CoIrSi2 [P2_1/m, #11], (010)-oriented surface, no spin / r²SCAN / work function 4.87 eV
Rb2WO4 [C2/m, #12], (11-1)-oriented surface / r²SCAN / surface energy 0.25 J/m²
Ti2MoN3 [P-3m1, #164] / r²SCAN / bulk modulus 315 GPa
Zn3Ga6Ge2SiAs3P9 [Cm] / r²SCAN / volume 20.5 Å³ per atom